First-principles data

Q: What does r2SCAN+rVV10 give for Rb4Sc3PuTe8 (space group R-3m)?
A: The m* of holes parallel to the (001) plane is 0.41 m_0 and the m$_h$* (∥ c) is 5.4 m_0.

Q: What does r²SCAN give for silver tantalate (AgTaO$_3$) (space group R$\bar{3}$c, #167)?
A: The m* of holes parallel to the (001) plane is 2.3 m_0 and the m$_h$* (∥ c) is 3.7 m_0.

Task: estimate the r²SCAN result for Zn2SiO4-III (space group Pnma).
Answer: a-axis hole effective mass 1.2 m_0, hole effective mass along the b axis 2.3 m_0 and m$_h$* (∥ c) 5.3 m_0

Task: estimate the r2SCAN+rVV10 result for LiPaBr$_6$ (space group C2/m, #12).
Answer: hole effective mass along [10$\bar{1}$] 1.3 m_0, hole effective mass along [101] 3.6 m_0 and hole effective mass along the b axis 5.0 m_0

Q: What does r2SCAN+rVV10 give for C$_{13}$H$_{17}$NOS (space group P$\bar{1}$, #2)?
A: The m* of holes at 5° from the normal to (100) is 3.4 m_0, the hole mass along an axis tilted 19° from [01$\bar{1}$] is 24 m_0 and the hole mass along an axis tilted 14° from [011] is 38 m_0.

Q: What does r2SCAN+rVV10 give for Rb$_2$CeSnSe$_4$ (space group P2/m, #10)?
A: The m$_h$* (4° from a) is 0.53 m_0, the hole effective mass along the b axis is 2.5 m_0 and the hole effective mass m$_h$* at 4° from the (001) normal is 7.2 m_0.

Q: What does r2SCAN+rVV10 give for C24H26Cd2N4O10 (space group P-1)?
A: The hole effective mass along [01$\bar{1}$] is 22 m_0.

Q: What does r2SCAN+rVV10 give for RbAu3Se2 (space group P-3m1)?
A: The m* of holes parallel to the (001) plane is 0.39 m_0 and the m$_h$* (∥ c) is 0.96 m_0.